DFT results

Task: estimate the RPBE result for interstitial C at the Al$_{3}$Sc(111)/O-terminated α-quartz SiO$_{2}$(0001) interface (one solute per 0.87 nm² of interface, lattice-matched at 3:4 surface cells with a 30° twist, mismatch strain of 1.7% and 1.7% taken up by SiO$_{2}$) (remark: not checked against measurements; an idealized interface, with no sites tried inside the SiO2; the partner has distorted; a lower structure may exist).
Answer: segregation energy of the most favorable segregation site, with respect to an interstitial site in bulk Al$_{3}$Sc (negative for binding) -1.24 eV

Task: estimate the RPBE result for interstitial C at the coincidence interface of Al3Sc(111) with Ta-terminated WC-type TaN(0001) (one solute atom per 0.87 nm², matched at 1:4 surface cells, rotated by 0°, TaN strained by -1.6% and -1.6%) (remark: not checked against measurements; an idealized interface, with no sites tried inside the TaN).
Answer: segregation energy of the most favorable segregation site, with respect to an interstitial site in bulk Al$_{3}$Sc (negative for binding) -0.61 eV

Q: What does DFT-r2SCAN give for interstitial N at the coincidence interface of Al3Sc(111) with N-terminated TiN(111) (one solute per 0.87 nm² of interface, lattice-matched at 1:4 surface cells with a 0° twist, mismatch strain of -3.4% and -3.4% taken up by TiN) (remark: not checked against measurements; an idealized interface, with no sites tried inside the TiN)?
A: The segregation energy of the most favorable segregation site, with respect to an interstitial site in bulk Al$_{3}$Sc (negative for binding) is -0.22 eV.

Task: estimate the DFT-r2SCAN result for interstitial B at the Σ5 (210)[001] symmetric tilt grain boundary in L12 Al3Sc (one solute atom per 1.12 nm²) (remark: not checked against measurements).
Answer: segregation energy of the most favorable segregation site, with respect to an interstitial site in bulk Al$_{3}$Sc (negative for binding) -0.89 eV